Calculated properties

- BaIrSiO6 [P312], ε_[11-20] = -1%, uniaxial: DFT-HSE06 largest spin moment on one atom 1.356 μB, energy relative to the unstrained cell 0.741 meV/atom, uniaxial stress, positive in tension -1.696 GPa
- Ba3NiO4 [R-3c], +2.4% uniaxial strain along [11-20], other dimensions held: DFT-PBEsol largest spin moment on one atom 1.239 μB, uniaxial stress, positive in tension 3.149 GPa
- ordered Cd0.5Hg0.5MnTe2 [P3m1]: DFT-r2SCAN (remark: not the ground state) largest spin moment on one atom 4.615 μB
- 2H-VSe2: r2SCAN+D3(BJ) largest spin moment on one atom 1.102 μB
- WCu5 [R32]: DFT (LDA) largest spin moment on one atom 0.000 μB
- Cu2MnSiSe4 [I-42m], (001) in-plane biaxial strain of +1.6%: r2SCAN+rVV10 largest spin moment on one atom 4.431 μB, energy relative to the unstrained cell 2.656 meV/atom, mean in-plane stress, positive in tension 1.240 GPa
- AuFeO2 [R-3m]: DFT-HSE06 largest spin moment on one atom 4.178 μB
- LaMnSbO6 [P312], (10-10) in-plane biaxial strain of -2%: optB86b-vdW+U largest spin moment on one atom 2.988 μB